First-principles data

## gaseous BiMe3, name: trimethylbismuth
ωB97M-V//ωB97X-D3(BJ) results
remark: not checked against measurements
vertical ionization potential: 8.36 eV

## gaseous GaH2(OH2), name: aquadihydridogallium
ωB97M-V//ωB97X-D3(BJ) results
remark: not checked against measurements
vertical ionization potential: 7.05 eV
IP_ad: 5.75 eV
vertical electron affinity: 0.15 eV
electron affinity (adiabatic, anion in loosely held pieces): 1.33 eV
vertical detachment energy of the anion (weakly bound fragments): 2.13 eV

## gaseous AlMe(NEtMe), name: (ethylmethylamido)(methyl)aluminium
B2GP-PLYP-D3(BJ)//ωB97X-D3(BJ) results
remark: not checked against measurements
vertical ionization potential: 7.04 eV
IP_ad: 5.88 eV
vertical electron affinity: 0.58 eV
electron affinity E(optimized neutral) − E(optimized anion): 0.92 eV
anion VDE: 1.17 eV

## gaseous RuF(NH2), name: amidofluororuthenium
CCSD(T)//ωB97X-D3(BJ) results
remark: not checked against measurements
vertical ionization potential: 8.89 eV
IP_ad: 8.68 eV
vertical electron affinity: 1.57 eV
electron affinity E(optimized neutral) − E(optimized anion): 1.65 eV
anion VDE: 1.76 eV

## gaseous SnMe2Et, name: ethyldimethyltin
ωB97M-V//ωB97X-D3(BJ) results
remark: not checked against measurements
vertical ionization potential: 7.12 eV
IP_ad: 6.23 eV
vertical electron affinity: 0.93 eV
electron affinity E(optimized neutral) − E(optimized anion): 1.58 eV
anion VDE: 1.98 eV

## gaseous SiF4, name: silicon tetrafluoride
ωB97M-V//ωB97X-D3(BJ) results
remark: unsure, as CCSD(T) disagrees; may be wrong, to judge by measurements
vertical ionization potential: 15.81 eV

## gaseous GeF4(PMe3), name: tetrafluoro(trimethylphosphine)germanium
PBE0-D3(BJ)//ωB97X-D3(BJ) results
remark: not checked against measurements
vertical ionization potential: 10.16 eV
adiabatic IE to a weakly bound cationic complex of fragments: 8.37 eV
electron affinity (adiabatic, anion in loosely held pieces): 0.89 eV
vertical detachment energy of the anion (weakly bound fragments): 3.89 eV

## gaseous SnF4(CO), name: carbonyltetrafluorotin
B2GP-PLYP-D3(BJ)//ωB97X-D3(BJ) results
remark: not checked against measurements
vertical ionization potential: 14.37 eV
vertical electron affinity: 0.99 eV
electron affinity (adiabatic, anion in loosely held pieces): 2.31 eV
vertical detachment energy of the anion (weakly bound fragments): 4.09 eV

## gaseous TiCl3(OiPr), name: trichloro(isopropoxo)titanium
r2SCAN-D4//ωB97X-D3(BJ) results
remark: not checked against measurements
vertical ionization potential: 10.24 eV
vertical electron affinity: 1.08 eV
electron affinity E(optimized neutral) − E(optimized anion): 1.75 eV
anion VDE: 2.21 eV

## gaseous GeF2(NH2)2, name: diaminodifluorogermane
PBE0-D3(BJ)//ωB97X-D3(BJ) results
remark: not checked against measurements
vertical ionization potential: 10.51 eV
IP_ad: 9.78 eV
electron affinity E(optimized neutral) − E(optimized anion): 0.19 eV
anion VDE: 2.44 eV

## gaseous dmap, name: 1-dimethylamino-2-propoxyl radical
CCSD(T)//ωB97X-D3(BJ) results
remark: not checked against measurements
vertical ionization potential: 8.20 eV
adiabatic IP (cation undergoes rearrangement): 4.68 eV
vertical electron affinity: 1.66 eV
anion VDE: 2.16 eV

## gaseous ZnCl2(C2H4), name: dichloro(ethylene)zinc
B2GP-PLYP-D3(BJ)//ωB97X-D3(BJ) results
remark: not checked against measurements
vertical ionization potential: 10.70 eV
vertical electron affinity: 0.12 eV
electron affinity E(optimized neutral) − E(optimized anion): 1.25 eV
anion VDE: 2.37 eV

## gaseous MgH(NHMe), name: hydrido(methylamido)magnesium
ωB97M-V//ωB97X-D3(BJ) results
remark: not checked against measurements
vertical ionization potential: 8.04 eV
IP_ad: 7.73 eV
electron affinity E(optimized neutral) − E(optimized anion): 0.07 eV
anion VDE: 0.58 eV

## gaseous FeH(CO)4, name: tetracarbonylhydridoiron
ωB97M-V//ωB97X-D3(BJ) results
remark: not checked against measurements; far from the other functionals
vertical ionization potential: 8.06 eV
IP_ad: 7.69 eV

## gaseous Ta(NEt)F3, name: (ethylimido)trifluorotantalum
r2SCAN-D4//ωB97X-D3(BJ) results
remark: not checked against measurements
vertical ionization potential: 9.64 eV
IP_ad: 9.00 eV
electron affinity E(optimized neutral) − E(optimized anion): 0.60 eV
anion VDE: 2.00 eV

## gaseous i-C3F7CN, name: heptafluoroisobutyronitrile
ωB97M-V//ωB97X-D3(BJ) results
vertical ionization potential: 13.27 eV

## gaseous SnCl2(NMe2), name: dichloro(dimethylamido)tin
ωB97M-V//ωB97X-D3(BJ) results
remark: not checked against measurements; spin-contaminated
vertical ionization potential: 8.82 eV

## gaseous Mo(allyl)(CO), name: (allyl)(carbonyl)molybdenum
PBE0-D3(BJ)//ωB97X-D3(BJ) results
remark: not checked against measurements; a ground state's spin is unsure
vertical ionization potential: 6.73 eV
IP_ad: 6.51 eV
vertical electron affinity: 0.88 eV
electron affinity E(optimized neutral) − E(optimized anion): 0.93 eV
anion VDE: 0.94 eV

## gaseous Mn(O2CH)2, name: bis(formato)manganese
ωB97M-V//ωB97X-D3(BJ) results
remark: not checked against measurements
vertical ionization potential: 10.47 eV
IP_ad: 8.92 eV

## gaseous InCl2(NC4H8), name: dichloro(pyrrolidino)indium
ωB97M-V//ωB97X-D3(BJ) results
remark: not checked against measurements
vertical ionization potential: 8.48 eV
vertical electron affinity: 0.40 eV
electron affinity E(optimized neutral) − E(optimized anion): 1.83 eV
anion VDE: 2.73 eV

## gaseous ClO, name: chlorine monoxide
B2GP-PLYP-D3(BJ)//ωB97X-D3(BJ) results
remark: not checked against measurements
vertical ionization potential: 10.90 eV
vertical electron affinity: 2.08 eV
anion VDE: 2.38 eV

## gaseous V(SH)4, name: tetrakis(sulfanyl)vanadium
B2GP-PLYP-D3(BJ)//ωB97X-D3(BJ) results
remark: not checked against measurements
vertical ionization potential: 7.61 eV
IP_ad: 7.37 eV
vertical electron affinity: 1.98 eV
electron affinity E(optimized neutral) − E(optimized anion): 2.47 eV

## gaseous Mo(CO)2(PF3), name: dicarbonyl(trifluorophosphine)molybdenum
B2GP-PLYP-D3(BJ)//ωB97X-D3(BJ) results
remark: not checked against measurements
vertical ionization potential: 8.60 eV
IP_ad: 8.27 eV
vertical electron affinity: 1.35 eV
electron affinity E(optimized neutral) − E(optimized anion): 1.48 eV
anion VDE: 1.53 eV

## gaseous BH, name: boron monohydride
PBE0-D3(BJ)//ωB97X-D3(BJ) results
vertical ionization potential: 9.52 eV
IP_ad: 9.53 eV

## gaseous Rh(MeCp)(C2H4), name: (ethylene)(methylcyclopentadienyl)rhodium
ωB97M-V//ωB97X-D3(BJ) results
remark: not checked against measurements
vertical ionization potential: 6.83 eV
IP_ad: 6.47 eV
vertical electron affinity: 0.49 eV
electron affinity E(optimized neutral) − E(optimized anion): 0.96 eV
anion VDE: 1.32 eV

## gaseous Sn(NH2), name: amidotin
PBE0-D3(BJ)//ωB97X-D3(BJ) results
remark: not checked against measurements
vertical ionization potential: 6.66 eV
IP_ad: 6.63 eV
vertical electron affinity: 0.44 eV
electron affinity E(optimized neutral) − E(optimized anion): 0.62 eV
anion VDE: 0.81 eV

## gaseous Rh(allyl)2, name: bis(allyl)rhodium
ωB97M-V//ωB97X-D3(BJ) results
remark: not checked against measurements; spin-contaminated
vertical ionization potential: 7.38 eV

## gaseous PdCp(allyl), name: (allyl)(cyclopentadienyl)palladium
B2GP-PLYP-D3(BJ)//ωB97X-D3(BJ) results
remark: not checked against measurements
vertical ionization potential: 7.11 eV
IP_ad: 6.86 eV
adiabatic EA with rearrangement of the anion: 0.24 eV
vertical detachment energy of the isomerized anion: 1.03 eV

## gaseous PClBr2, name: dibromochlorophosphine
PBE0-D3(BJ)//ωB97X-D3(BJ) results
vertical ionization potential: 9.85 eV

## gaseous Ga(NEt2), name: (diethylamido)gallium
B2GP-PLYP-D3(BJ)//ωB97X-D3(BJ) results
vertical ionization potential: 7.79 eV

## gaseous In(SH)2, name: bis(sulfanyl)indium
B2GP-PLYP-D3(BJ)//ωB97X-D3(BJ) results
remark: not checked against measurements
vertical ionization potential: 8.01 eV
IP_ad: 7.15 eV
vertical electron affinity: 2.08 eV
electron affinity E(optimized neutral) − E(optimized anion): 2.64 eV
anion VDE: 2.97 eV

## gaseous ReH, name: rhenium monohydride
ωB97M-V//ωB97X-D3(BJ) results
remark: not checked against measurements
vertical ionization potential: 7.61 eV
IP_ad: 7.61 eV
vertical electron affinity: 0.64 eV
electron affinity E(optimized neutral) − E(optimized anion): 0.74 eV